DFT results

## bare Cu(100), C atom (in C2H6N; bonded to 3 H and N; one of 2 alike) of reacted Sn(NMe2)4 (split into C6H18N3Sn (on Cu) and C2H6N (on Cu)), coverage 0.99 per nm²
r2SCAN on r2SCAN+rVV10 geometries results
remark: other products may be lower
ground-state Bader charge of C: 0.34 e
Bader charge of C with the core hole (hole charge included): -0.78 e
adsorbate Bader electron gain in the core-hole state (overstates charge transfer): 0.59
CLS_max − CLS_min for C 1s over like atoms (initial state): 0.28 eV

## silanol-terminated SiO2 (α-cristobalite, (101) face) with 4.9 single ≡Si–OH sites per nm², C atom (in C2H7NOSb; bonded to 3 H and N; C-N 1.46 Å) of the adsorbed product of the step O-Sb(NMe2)2* + H2O → O-Sb(NMe2)(OH)* + HNMe2 (earlier: Sb(NMe2)3 binds at O-H and loses NMe2 as HNMe2), adsorbate coverage of 0.61 per nm²
r2SCAN on r2SCAN+rVV10 geometries results
remark: the product may have lower forms
ground-state Bader charge of C: 0.30 e

## hydroxylated monoclinic HfO2(-111) surface (2.3 terminal OH/nm², 2.3 bridging OH/nm²), C atom (bonded to 3 H and C; one of 2 alike) of intact adsorbed HNEt2, adsorbate coverage of 0.76 per nm²
r2SCAN on r2SCAN+rVV10 geometries results
ground-state Bader charge of C: 0.04 e
Bader charge of C with the core hole (hole charge included): -1.11 e
adsorbate Bader electron gain in the core-hole state (overstates charge transfer): 0.10
CLS_max − CLS_min for C 1s over like atoms (initial state): 0.23 eV

## hydroxylated α-Al2O3(0001), with 15.3 bridging OH per nm², C atom (in C8H17Cu2N2; bonded to 2 N and C) of the adsorbed product of the step O-H* + [Cu(iPr-amd)]2 → O-Cu2(iPr-amd)* + HiPr-amd (iPr-amd = N,N'-diisopropylacetamidinato), coverage 0.73 per nm²
r2SCAN on r2SCAN+rVV10 geometries results
remark: the product may have lower forms
ground-state Bader charge of C: 1.21 e

## 4H-SiC (P63mc), Al on Si's site next to interstitial O, 4H polytype, charge +1, on the Si site with 4 C at 1.88 to 1.89 Å and the C site with 4 Si at 1.88 to 1.90 Å
DFT (r2SCAN) results
q_Bader(C) for one atom 1.8 Å from the defect center: -0.58 e
average Bader charge of 2 C atoms 2.2 Å from the defect center: -2.77 e
q_Bader(Si) for one atom 2.5 Å from the defect center: 2.82 e
q_Bader(C) for one atom 2.6 Å from the defect center: -2.70 e
q_Bader(C) for one atom 2.7 Å from the defect center: -2.72 e
q_Bader(Si) for one atom 2.9 Å from the defect center: 2.74 e

## Mo(110) with one threefold-site O atom per two top-layer Mo atoms (2×1 periodicity), C atom (in C4H10N; bonded to 2 H, N and C; one of 2 alike) of reacted Hf(NEt2)4 (split into C12H30HfN3 (on O) and C4H10N (on Mo)), adsorbate coverage of 0.55 per nm²
r2SCAN on r2SCAN+rVV10 geometries results
remark: other products may be lower
ground-state Bader charge of C: 0.32 e
Bader charge of C with the core hole (hole charge included): -0.79 e
adsorbate Bader electron gain in the core-hole state (overstates charge transfer): 0.49
CLS_max − CLS_min for C 1s over like atoms (initial state): 0.30 eV

## bare Ir(111) surface, C atom (bonded to H, 2 C and Ru; C-C 1.42 to 1.44 Å, C-Ru 2.24 Å; one of 5 alike) of intact adsorbed RuCp2, adsorbate coverage of 0.98 per nm²
r2SCAN on r2SCAN+rVV10 geometries results
remark: partly dissociated, with a bond stretched by over 18%; at best metastable, as a reacted form is lower
ground-state Bader charge of C: -0.09 e
CLS_max − CLS_min for C 1s over like atoms (initial state): 0.07 eV